Calculated properties

Crystal & Space group & System & Functional & Remark & Result \\
\hline
Ta3Mo(100) slab & Pmma, no. 51 & 11.5 Å thick & DFT (r2SCAN) & - & work function Φ 4.79 eV \\
Co2NiCu & R3m & - & DFT (r2SCAN) & - & magnetic moment per atom 1.05 μB per atom \\
chalcopyrite ZnSiAs2 & - & Ga_Si, on 1 of 8 sublattice sites & DFT (r2SCAN) & - & cell parameter a 5.592 Å; lattice constant c 11.05 Å; average bond length at the dopant site (4 nearest neighbors) 2.436 Å; atomic volume change ΔΩ/Ω0 0.535 % \\
Na2CrO4 & I-42m, no. 121 & - & DFT (PBEsol) & - & c33 31.18 GPa; c44 7.31 GPa; polycrystalline Poisson's ratio ν (Hill average) 0.377; longitudinal wave velocity of the polycrystalline aggregate 4.132 km s⁻¹; isotropic aggregate VS 1.836 km s⁻¹; Debye temperature from elastic wave velocities 237.2 K \\
Ti3Mo2Si3 & Amm2, no. 38 & - & optB86b-vdW & - & average DOS within approximately ±0.4 eV of the Fermi level 0.766 states/eV per atom \\
Ba2Se3(010) slab & P-1, no. 2 & 19.6 Å thick & PBEsol+D3(BJ) & - & E_vac − E_CBM 2.12 eV \\
Hf2CrSi2 & P4/mbm, no. 127 & W_Cr, on 1 of 6 sublattice sites & PET-OMat-S (machine-learned potential) & - & substitutional energy -0.31 eV \\
ordered Hf0.5Ti0.5Ni(100) slab & P2_1/m, no. 11 & 9.5 Å thick & hybrid DFT (HSE06) & doubtful: it includes the strain energy of another functional's geometry & surface formation energy 1.80 J/m² \\